DFT results

Q: What does transition-state theory on optB88-vdW//r2SCAN+rVV10 give for (cyclopentadienyl)tris(dimethylamido)hafnium adsorbed on a full inhibitor layer of trimethoxy(propyl)silane (bound by Si(nPr)(OMe)3 + H* → SiC5H13O2* + CH4O; 2.8 per nm²) on amorphous SiO$_2$ surface bearing 4.1 OH groups per nm² (lateral cell area 1.45 nm², under 10 Pa of gas) (remark: not checked against measurements; one patch of a glass that a learned potential made; the slab has a lower form; with estimated vibrations)?
A: The log10 of the equilibrium fractional coverage of the molecular (non-dissociated) precursor state at 250 °C, ignoring its reactions is -6.9.

Task: estimate the transition-state theory on ωB97M-V//r2SCAN+rVV10 result for H2 adsorbed on a full inhibitor layer of bis(dimethylamino)dimethylsilane (bound by SiMe2(NMe2)2 + H* → SiC4H12N* + C2H7N; 1.8 per nm²) on amorphous Al$_2$O$_3$ surface bearing 7.2 OH groups per nm² (lateral cell area 1.11 nm², under 10 Pa of gas) (remark: r2SCAN+rVV10 missed its lab check on layers' densities and losses; one patch of a glass that a learned potential made; the slab has a lower form).
Answer: log10 of the equilibrium fractional coverage of the molecular (non-dissociated) precursor state at 250 °C, ignoring its reactions -8.5